Computed values

With r²SCAN+rVV10, we obtain for orthorhombic Zr₆ON₂ (space group Pnnm) a volume of 16.0 Å³ per atom.